Computed values

Compound  Space group  System  Theory  Remark  Result
Sc₃Sn  Pm3̄m, #221  -  PET-OMAD-S (machine-learned potential)  -  volume 21.8 Å³ per atom
NbVI6  P-31m  neutral Li interstitial, 24-atom cell, from the pure elements  N12  doubtful: it includes the strain energy of another functional's geometry  formation energy -1.15 eV
YSc₆Se₇S  Pmm2, #25  far configuration  AM05  doubtful: it includes the strain energy of another functional's geometry  interaction energy of the pair (negative for attraction) 0.242 eV
cubic cadmium peroxide  -  O-site N (N_O), substitution level 1/16  BLYP+D3(BJ)  -  theoretical widest gap near the Fermi level 0.798 eV; theoretical gap between filled and empty levels 0.000 eV
SrNb7O9  P4/mmm  neutral O vacancy (site 2 of 4), 34-atom cell  MS1  -  density of states within about 0.4 eV of the Fermi level 0.298 states/eV per atom
HfTi₃Ga₂  Pmc2₁, #26  -  DFT-r2SCAN  -  lattice constant a 3.499 Å; lattice constant b 8.346 Å; lattice constant c 7.146 Å; density 7.345 g/cm³; mean distance to the nearest neighbour 2.648 Å; shortest distance between two atoms 2.540 Å
In₂MnZr₂S₆  C2/m, #12  In-site Zn (Zn_In), substitution level 1/6  DFT-HSE06  not the ground state  substitution energy 1.08 eV
In2CS  P-4m2  -  DFT-PBEsol  -  volume 20.4 Å³ per atom
TiV₅  C2/m, #12  -  DFT-r2SCAN  -  density of states within about 0.4 eV of the Fermi level 1.587 states/eV per atom
CuInSiSe₄  I4̄, #82  Si-site Ga (Ga_Si), substitution level 1/5  TASK  -  theoretical widest gap near the Fermi level 1.986 eV; theoretical gap between filled and empty levels 0.000 eV
BaSr₃Bi₂S  I4mm, #107  -  DFT-r2SCAN  doubtful: the cell and its end members may not have kept one structure  energy of mixing from Sr4Bi2S and Ba4Bi2S in the I4/mmm structure -39.79 meV/atom
Au3Zn8  C2/m  -  DFT-r2SCAN  -  density 11.34 g/cm³; mean distance to the nearest neighbour 2.711 Å; lattice constant a 8.751 Å; lattice constant b 3.856 Å; lattice constant c 9.982 Å; β of the conventional cell 104.3 °
TiPt₃SSe₇  Cm, #8  -  PBEsol+DMFT  -  largest lasting moment of a d shell in the paramagnet 0.000 μB; largest instantaneous moment of a d shell 1.469 μB
Ti₄Pd₄Zn  I4/mmm, #139  -  PET-OMat-S (machine-learned potential)  -  shear modulus (Hill average) 37.71 GPa; Young's modulus (Hill average) 103.5 GPa; elastic constant C11 206.8 GPa; elastic constant C12 83.97 GPa; elastic constant C13 121.8 GPa; elastic constant C33 146.2 GPa
Hf2CoGe2  P4/mbm  (100) surface, 12.4 Å film  r²SCAN+rVV10  -  density of states within about 0.2 eV of the Fermi level 0.379 states/eV per atom
Y₃AlSe₂  -  (001)-cut slab, ca. 13 Å thick, in the ordered crystal's own setting, outermost Y sites occupied by Sc  DFT-r2SCAN  -  density of states within about 0.2 eV of the Fermi level 0.218 states/eV per atom
CsLiTiF₆  P312, #149  -  DFT-PBEsol  -  theoretical smallest direct gap 4.929 eV
La₂Ir₄CoAs₃  P4̄m2, #115  -  DFT-PBEsol  -  lattice constant a 4.191 Å; lattice constant c 10.13 Å
Mg₃YSc₃ (0001) surface  P6₃/m, #176  film thickness 7.8 Å  r²SCAN+D3(BJ)-ATM  -  work function 3.68 eV
ScGaAl  Pnma, #62  -  PET-MAD-S 1.6 (machine-learned potential)  -  formation energy -0.60 eV per atom
Ta₄W₈PS₁₉Se₄  P1, #1  -  HSE06+D3(BJ)  -  density of states within about 0.4 eV of the Fermi level 0.304 states/eV per atom
HfTi₂PtAu₂Al₃  Amm2, #38  -  DFT-r2SCAN  -  volume 16.9 Å³ per atom
ScVFe4  F-43m  Lu substituting for Sc, 1 in 4  MACE-MPA-0 (machine-learned potential)  -  substitution energy 0.44 eV
TiMnFe₂Ir₂Al₂  P4̄m2, #115  neutral Fe-on-Al antisite (Fe_Al) (site 2 of 2), 32 atoms/cell  DFT-r2SCAN  doubtful  density of states within about 0.4 eV of the Fermi level 0.494 states/eV per atom; spin polarisation near the Fermi level -29.32 %; net spin moment of the cell 34.73 μB; largest spin moment on one atom 3.640 μB
HfMo₁₁Ge₄  Immm, #71  pair in the close arrangement  DFT-PBEsol  -  density of states within about 0.4 eV of the Fermi level 0.485 states/eV per atom
Rb₃TlLa₂In₂O₈  C2/m, #12  -  DFT-HSE06  -  mean distance from Rb to its 6 nearest neighbours 2.902 Å; mean distance from Tl to its 6 nearest neighbours 2.968 Å
Pt5Se6Te4  P-1  -  optB88-vdW  -  density of states within about 0.4 eV of the Fermi level 0.321 states/eV per atom
IrCuZn6  Pmm2  Li substituting for Zn (site 1 of 4), 1 in 24  vdW-DF-cx  -  density of states within about 0.4 eV of the Fermi level 0.299 states/eV per atom
Sc₄Pd₂Ag  -  (0001)-cut slab, ca. 15 Å thick, in the ordered crystal's own setting, outermost Sc sites occupied by Zr  DFT-PBEsol  -  work function 2.84 eV
Ni6CuGe  P-6m2  Pt substituting for Ni (site 1 of 2), 1 in 18  DFT-HSE06  doubtful: the cells may be in different spin or electronic states, so their differences needn't come from the stated change  density of states within about 0.4 eV of the Fermi level 0.278 states/eV per atom; spin polarisation near the Fermi level -17.00 %; net spin moment of the cell 13.33 μB; largest spin moment on one atom 0.958 μB
TaMoFe4  F-43m  -  DFT-r2SCAN  -  lattice constant a 6.822 Å
Ge4S2SeTe  P21/m  (010) surface, 3.9 Å film  DFT-PBEsol  -  ionization potential 4.84 eV